LiBaZr2F11 (space group I4/m) was studied in r²SCAN shifted to the HSE06 gap, where its n(0) equals 1.57, its high-frequency relative permittivity equals 2.45, its refractive index at 589 nm equals 1.58, its long-wavelength refractive-index anisotropy equals 0.016, its Δn(589 nm) equals 0.016 and its constringence equals 84.

Sr₈Cu₃In₄N₅ (space group Immm) was studied in DFT-r2SCAN, where its incompressibility equals 54 GPa.

KAg₂RhF₆ (space group R-3) was studied in DFT-HSE06, where its calculated smallest direct gap equals 4.02 eV and its calculated Eg (with SOC) equals 3.74 eV.

Within r²SCAN+rVV10, niobium oxide triiodide (space group C2) is found to have a Pugh's ratio B/G of 1.57, a speed of longitudinal sound waves of 2.49 km s⁻¹, a sound velocity vT (shear mode) of 1.46 km s⁻¹, an average sound speed v_avg of 1.62 km s⁻¹, a θD of 153 K and a glass limit of κ_lat of 0.30 W/mK.